{"formula": "TaTe₂Se₂", "sg": "Pma2, orthorhombic", "xc": "r2SCAN+rVV10", "remark": "doubtful: it includes the strain energy of another functional's geometry", "formation energy [eV/atom]": -0.42}
{"formula": "lead(II) selenide", "sg": "P6₃/mmc, hexagonal", "measured": "PbSe (phase not stated): band gap = 0.27 eV (bulk)", "xc": "SCAN", "remark": "doubtful: the gap is so narrow that the bands may be crossed or inverted", "computed band gap [eV]": 0.05}
{"formula": "zirconium gallium silicide Zr₄GaSi", "sg": "I422, tetragonal", "xc": "PET-MAD-S 1.6 (machine-learned potential)", "shear modulus (Hill average) [GPa]": 63.37, "Young's modulus (Hill average) [GPa]": 155.8, "elastic constant C11 [GPa]": 171.3, "elastic constant C12 [GPa]": 56.83, "elastic constant C13 [GPa]": 62.19, "elastic constant C33 [GPa]": 158.2}
{"formula": "TiMoSi", "sg": "Pnma", "case": "V substituting for Mo, 1 in 8", "xc": "HSE06 hybrid DFT", "density of states within about 0.4 eV of the Fermi level [states/eV per atom]": 0.331}